Calculated properties

Ba2SrSiO5 (I4/mcm, no. 140) | PBEsol (remark: doubtful: the cell and its end members may not have kept one structure) | formation energy referenced to the I4/mcm phases of Ba3SiO5 and Sr3SiO5 55.16 meV atom⁻¹